{"compound": "interstitial H at the asymmetric 70° grain boundary (10 -6 -4 1)/(8 -6 -2 -9) in hcp Ru", "system": "site ranked 1 of 112 from the most stable by a learned potential, 0.99 solute atoms per nm²", "method": "DFT-r2SCAN", "smallest distance between an hydrogen atom and any ruthenium atom [Å]": 1.86, "Bader charge on the hydrogen solute [e]": -0.25, "Voronoi volume of the hydrogen solute atom [Å³]": 10.4}